formula & space group & case & functional & remark & result \\
\hline
amorphous Al$_2$O$_3$ surface with an OH density of 7.2 nm⁻² & - & MoCl5 adsorbed on a full inhibitor layer of butylphosphonic acid (bound by BuPO3H2 + OH* → PC4H10O3* + H2O; 5.4 per nm²), less one molecule per cell,, 1.11 nm² surface unit cell & r2SCAN+rVV10 & not checked against measurements; includes a rearrangement of the surface; one patch of a glass that a learned potential made; the reference layer relaxed to a lower form; the slab has a lower form & adsorption energy for molecular (undissociated) adsorption, negative if favorable -1.52 eV \\
monoclinic HfO$_2$ & P2$_1$/c & C-vacancy pair (C$_{O}$–V$_{O}$), charge +1, spin 1/2, on the O site with 4 Hf at a mean 2.20 Å and the O site with 3 Hf at a mean 2.08 Å, about C1 symmetry, nucleus: O with 3 Hf at 2.05 to 2.12 Å, 4.4 Å from the atom with the most spin & HSE & this charge is never the stable one & principal component of A(¹⁷O) with the smallest absolute value -7.72 MHz; intermediate-magnitude principal value of the ¹⁷O hyperfine tensor -7.77 MHz; ¹⁷O A-tensor eigenvalue of largest magnitude -16.1 MHz; core spin-polarisation contribution to A$_{iso}$(¹⁷O) 2.16 MHz \\